bare Ru(0001), Cl atom (in BCl2; bonded to B, and to Ru of the surface; one of 2 alike) of reacted BCl3 (split into BCl2 (on Ru) and Cl (on Ru)), coverage 0.99 per nm² by PBEsol ΔSCF on r2SCAN+rVV10 geometries (remark: not checked against measurements; other products may be lower) -> Cl 2p3/2 XPS chemical shift referenced to Cl bonded to B in the free BCl3 molecule after addition of the adsorbate-free surface's work function -2.53 eV
bare α-Al2O3(0001), Cl atom (bonded to Ta; Cl-Ta 2.36 Å) of intact adsorbed TaCl5, coverage 0.73 per nm² by r2SCAN ΔSCF on r2SCAN+rVV10 geometries (remark: not checked against measurements) -> Cl 2p3/2 core-level shift relative to Cl bonded to Ta in gas-phase TaCl5 (heavy-atom neighbor at 2.32 Å) -2.13 eV, initial-state part of the Cl 2p3/2 shift (relative to Cl bonded to Ta in gaseous TaCl5, 2.32 Å from its heavy neighbour) -1.05 eV, final-state (screening) part of the Cl 2p3/2 shift (relative to Cl bonded to Ta in gaseous TaCl5, 2.32 Å from its heavy neighbour) -1.08 eV
adsorbate-free Mo(110), Cl atom (in Cl3Hf; bonded to Hf) of the adsorbed product of the step HfCl4 → HfCl3* + Cl*, surface coverage 0.89 nm⁻² by r2SCAN ΔSCF on r2SCAN+rVV10 geometries (remark: not checked against measurements; the product may have lower forms; a charge-transfer final state, so the main line may lie higher) -> Cl 2p3/2 XPS chemical shift referenced to Cl bonded to Hf in the free HfCl4 molecule after addition of the adsorbate-free surface's work function -2.66 eV, final-state effect on the Cl 2p3/2 core-electron binding energy shift from Cl bonded to Hf in gaseous HfCl4, with energy scales aligned by adding the adsorbate-free surface's work function -2.01 eV
α-cristobalite SiO2(101) with 4.9 single silanols per nm², Cl atom (in Cl3H2MoO2; bonded to Mo; one of 3 alike) of the adsorbed product of the step O-MoOCl3* + H2O → O-MoCl3(OH)2* (earlier: MoOCl4 binds at O-H and loses Cl as HCl), coverage 0.61 per nm² by r2SCAN ΔSCF on r2SCAN+rVV10 geometries (remark: not checked against measurements; the product may have lower forms) -> Cl 2p3/2 binding energy minus that of Cl bonded to Mo in gaseous MoOCl4 -1.06 eV, Cl 2p3/2 CLS in the initial-state approximation, relative to Cl bonded to Mo in isolated MoOCl4 molecules -0.34 eV, Cl 2p3/2 BE shift due to final-state effects, referenced to Cl bound to Mo in MoOCl4 vapor -0.72 eV
hydroxylated m-HfO2(-111) with terminal and bridging OH coverages of 2.3 and 2.3 nm⁻², Cl atom (bonded to Mo, and to Hf of the surface) of intact adsorbed MoO2Cl2, surface coverage 0.76 nm⁻² by r2SCAN ΔSCF on r2SCAN+rVV10 geometries (remark: not checked against measurements) -> Cl 2p3/2 binding energy minus that of Cl bonded to Mo in gaseous MoO2Cl2 -2.82 eV, Cl 2p3/2 CLS in the initial-state approximation, relative to Cl bonded to Mo in isolated MoO2Cl2 molecules -1.50 eV, Cl 2p3/2 BE shift due to final-state effects, referenced to Cl bound to Mo in MoO2Cl2 vapor -1.32 eV